- cubic CaZrO3, at 4.5 GPa: DFT (PBE) (remark: doubtful) m_h* (harmonic average over directions) 1.253 m0